Simulation summary

With GGA-PBEsol, we obtain for the (0001) surface of Ni2Se3 (R-3c) (7.8 Å film) a mean distance to the nearest neighbour of 2.370 Å, a distance between the film's outermost nuclei of 5.033 Å and a shortest distance between two atoms of 2.355 Å.
Calculations on a sheet of SnZrTe$_{4}$ (No. 10) (1-layer) with r2SCAN+D3(BJ) yield a cleavage energy of 0.31 J/m².